MgZnO2 (Pmc21) with Nb on 6.25% of the Zn sites (1.3×10²¹ cm⁻³), ordered alloy, periodic array of neutral dopants, at the undoped r2SCAN lattice, no spin-orbit coupling / r²SCAN (remark: not checked against measurements) / band center of the minority-spin Nb d impurity band in the conduction band relative to E_VBM 5.58 eV / bottom of the Nb d level in the conduction band in the minority-spin channel, referenced to the valence band maximum 5.28 eV / upper edge of the minority-spin niobium d level in the conduction band above the valence-band maximum 6.16 eV / occupancy of the minority-spin Nb d level in the conduction band 0.0 % / minority-spin Nb d conduction-band level weight on Nb 60 %